AuPTe in Cm, no. 8, ε_[010] = -2.4%, uniaxial; PBEsol; energy relative to the unstrained cell 4.674 meV/atom; uniaxial stress, positive in tension -2.878 GPa
Si2N2O in Cmc21; M08-HX; calculated smallest direct gap 8.270 eV
NiWAs₂ in P6₃/mmc, no. 194, with the lattice vectors of NiWP₂; PBEsol+DMFT; largest lasting moment of a d shell in the paramagnet 0.000 μB; largest instantaneous moment of a d shell 0.968 μB; mass enhancement of the quasiparticles 1.069
Sc₄ZrAg in P4/mmm, no. 123, (001) in-plane biaxial strain of +0.8%; r²SCAN; volume 23.2 Å³ per atom
NaMoIn2F6 in I4/mmm; r²SCAN; largest spin moment on one atom 2.559 μB
Ga₂SiO₅ in Pnma, no. 62, at 6 gigapascals; r²SCAN; hole mass (harmonic mean over directions) 3.098 m_e
Pd2Co13 in P-1; HSE06; calculated band gap 0.00 eV
VMo₂NbO₈ in P2/m, no. 10; PBEsol; formation energy -2.24 eV per atom
Sc2IrAgAl4 in Amm2, -1.5% biaxial strain in the (010) plane; MACE-MPA-0 (machine-learned potential); volume 17.3 Å³ per atom
Mn4GeTe5 in R-3m; r²SCAN (remark: not the ground state); density of states within about 0.2 eV of the Fermi level 0.121 states/eV per atom; spin polarisation near the Fermi level 89.45 %; shear modulus (Hill average) 32.07 GPa; Young's modulus (Hill average) 80.67 GPa; elastic constant C11 95.90 GPa; elastic constant C12 33.01 GPa
cuprite (Cu₂O); PBEsol; calculated band gap 0.56 eV [experiment: band gap 2.17 eV (0 K, direct)]
TiSi₂O₆ in C2, no. 5; LDA (remark: doubtful); hole mass (harmonic mean over directions) 3.012 m_e
monoclinic fergusonite LuNbO₄, (001) in-plane biaxial strain of +4.5%; r²SCAN; calculated smallest direct gap 4.279 eV
ordered Lu₂Sn₀.₅Si₀.₅S in I4̄m2, no. 119; SevenNet-0 (machine-learned potential); elastic constant C44 6.94 GPa; Poisson's ratio (Hill average) 0.368; longitudinal speed of sound in a polycrystal 3.753 km/s; transverse speed of sound in a polycrystal 1.717 km/s; elastic Debye temperature 203.1 K
Au₈Zn₂Mg in C2/m, no. 12, with the lattice vectors of Au₈Zn₂Ga; r²SCAN; bulk modulus 112 GPa
Nb₆Cr₅Ni in Immm, no. 71, ε_[001] = -2.4%, uniaxial; HSE06; calculated band gap 0.00 eV
AgMn₂GaTe₄ in I4̄2m, no. 121; r²SCAN (remark: not the ground state); density of states within about 0.2 eV of the Fermi level 0.028 states/eV per atom; spin polarisation near the Fermi level 18.62 %; largest spin moment on one atom 4.264 μB
Zr₂GaSe₄ in P2/m, no. 10; PBEsol; volume 25.2 Å³ per atom
TaPt₄S₇Se₃ in P3m1, no. 156, +4.5% shear deformation between [11̄00] and [0001]; LDA; density of states within about 0.4 eV of the Fermi level 0.221 states/eV per atom
Mo₂RhNi₈ in C2/m, no. 12; MACE-MPA-0 (machine-learned potential) (remark: without LO-TO splitting); highest zone-center phonon frequency 228 cm⁻¹
Ru₂Ir₃Ag₃ in Pmm2, no. 25; SevenNet-l3i5 (machine-learned potential); formation energy 0.42 eV per atom
YV₂Ru₃ in P4/mmm, no. 123, at 9 gigapascals; r²SCAN; volume 14.8 Å³ per atom
CsMgBiCl6 in P312, at 3 GPa; HSE06; lattice constant a 6.828 Å; lattice constant c 6.601 Å; density 3.607 g/cm³; mean distance to the nearest neighbour 2.589 Å; mean distance from the Cs site to its 6 nearest neighbours 3.250 Å
Sn₃Ge₇Si₂ in Cm, no. 8, +2% (010) biaxial strain, out-of-plane dimension fixed; r²SCAN; mean distance to the nearest neighbour 2.522 Å; shortest distance from Ge to its first shell of neighbours 2.439 Å; longest distance from Ge to its first shell of neighbours 2.703 Å
Bi2LaAlO6 in R3; DD-RSH-CAM; calculated smallest direct gap 4.689 eV; median energy of the optical transitions 8.122 eV
SnGeO₃ in Cmcm, no. 63; N12-SX (remark: doubtful); calculated smallest direct gap 0.999 eV
Ti₃C in Pnma, no. 62; PET-OMat-S (machine-learned potential); bulk modulus 140 GPa
LiYbTe₂ in R3̄m, no. 166; HSE06; lowest optical phonon at the zone centre (negative if imaginary) 93.25 cm⁻¹
FeCoPd₄Cu₁₀ in C2/m, no. 12; r²SCAN; net magnetic moment 0.32 μB per atom
Al3BNP3 in Cm, +2% biaxial strain in the (010) plane; HSE06; calculated band gap 0.68 eV
MgNb2S4 in Pnnm; LDA; calculated band gap 0.39 eV
Nb2GaSi in P63/mmc; r²SCAN; calculated band gap 0.00 eV